compound; symmetry; functional; result
La5Ag2Ga2; Cmce; r²SCAN; "number of electrons in occupied 4s states per Ga atom 1.1; Ga 4s-band center vs. E_F (occupied states) -5.90 eV; number of electrons in occupied 4p states per Ga atom 2.2; Ga 4p-band center vs. E_F (occupied states) -1.35 eV"
Ag3TeS4; Pmn21; r2SCAN+rVV10; "number of electrons in occupied 4d states per Ag atom 9.8; Ag 4d-band center vs. E_F (occupied states) -3.50 eV; number of electrons in occupied 5s states per Te atom 1.8; Te 5s-band center vs. E_F (occupied states) -12.49 eV; number of electrons in occupied 5p states per Te atom 3.1; number of electrons in occupied 3p states per S atom 4.7"
CrMnB4; Immm; r²SCAN; "number of electrons in occupied 3d states per Cr atom 5.0; Cr 3d-band center vs. E_F (occupied states) -2.73 eV; number of electrons in occupied 3d states per Mn atom 5.6; Mn 3d-band center vs. E_F (occupied states) -3.18 eV; number of electrons in occupied 2p states per B atom 2.6; B 2p-band center vs. E_F (occupied states) -5.81 eV"
ZnFeGeO4; P4122; r2SCAN+U; "number of electrons in occupied 3d states per Zn atom 9.9; occupied Zn 3d band center relative to the valence band maximum -5.60 eV; number of electrons in occupied 3d states per Fe atom 6.2; occupied Fe 3d band center relative to the valence band maximum -3.46 eV; number of electrons in occupied 4s states per Ge atom 0.6; occupied Ge 4s band center relative to the valence band maximum -9.16 eV"
Sc2Ir5GeSi2; P4/mbm; r²SCAN; "number of electrons in occupied 3d states per Sc atom 1.8; Sc 3d-band center vs. E_F (occupied states) -3.13 eV; number of electrons in occupied 5d states per Ir atom 8.1; Ir 5d-band center vs. E_F (occupied states) -3.55 eV; number of electrons in occupied 4s states per Ge atom 1.4; Ge 4s-band center vs. E_F (occupied states) -9.79 eV"
Hf2Zr2C3; C2/m; r²SCAN; "number of electrons in occupied 5d states per Hf atom 2.8; number of electrons in occupied 4d states per Zr atom 2.8; number of electrons in occupied 2p states per C atom 3.3; C 2p-band center vs. E_F (occupied states) -3.11 eV"
InCrF3; P-1; r2SCAN+U+rVV10; "number of electrons in occupied 2p states per F atom 5.6; occupied F 2p band center relative to the valence band maximum -5.93 eV"
CuFeCrTe4; P4122; r²SCAN; "number of electrons in occupied 5s states per Te atom 1.8; Te 5s-band center vs. E_F (occupied states) -11.51 eV; number of electrons in occupied 5p states per Te atom 4.5; Te 5p-band center vs. E_F (occupied states) -3.15 eV"
GdAg2Si2; I4/mmm; r²SCAN; "number of electrons in occupied 5d states per Gd atom 2.2; Gd 5d-band center vs. E_F (occupied states) -2.85 eV; number of electrons in occupied 4f states per Gd atom 7.1; Gd 4f-band center vs. E_F (occupied states) -5.75 eV; number of electrons in occupied 4d states per Ag atom 9.7; Ag 4d-band center vs. E_F (occupied states) -5.79 eV"
Ba4Sr5Ir; I4/mmm; r²SCAN; "number of electrons in occupied 5p states per Ba atom 6.0; Ba 5p-band center vs. E_F (occupied states) -14.79 eV; number of electrons in occupied 5d states per Ir atom 9.0; Ir 5d-band center vs. E_F (occupied states) -1.70 eV"
C12H17NO4; P-1; r2SCAN+rVV10; "number of electrons in occupied 2p states per C atom 2.9; occupied C 2p band center relative to the valence band maximum -4.54 eV; number of electrons in occupied 1s states per H atom 0.7; occupied H 1s band center relative to the valence band maximum -4.90 eV; number of electrons in occupied 2p states per O atom 4.5; occupied O 2p band center relative to the valence band maximum -3.64 eV"
Cu2CdGeSe2S2; C2; r²SCAN; "number of electrons in occupied 4p states per Ge atom 2.2; number of electrons in occupied 4p states per Se atom 4.8; occupied Se 4p band center relative to the valence band maximum -3.58 eV; number of electrons in occupied 3p states per S atom 4.8; occupied S 3p band center relative to the valence band maximum -4.17 eV"
WTeS; F-43m; r²SCAN; "number of electrons in occupied 3p states per S atom 4.3; S 3p-band center vs. E_F (occupied states) -4.41 eV"
Sc2IrPtAl4; Amm2; r²SCAN; "number of electrons in occupied 3p states per Al atom 2.3; Al 3p-band center vs. E_F (occupied states) -3.29 eV"
alpha-KYW2O8; -; r²SCAN; "number of electrons in occupied 3p states per K atom 6.0; occupied K 3p band center relative to the valence band maximum -10.93 eV; number of electrons in occupied 4d states per Y atom 1.1; occupied Y 4d band center relative to the valence band maximum -2.60 eV; number of electrons in occupied 5d states per W atom 3.1; occupied W 5d band center relative to the valence band maximum -3.76 eV"
TaMoN; P4/nmm; r²SCAN; "number of electrons in occupied 5d states per Ta atom 3.4; Ta 5d-band center vs. E_F (occupied states) -4.20 eV; number of electrons in occupied 4d states per Mo atom 5.1; Mo 4d-band center vs. E_F (occupied states) -2.84 eV; number of electrons in occupied 2p states per N atom 4.2; N 2p-band center vs. E_F (occupied states) -6.25 eV"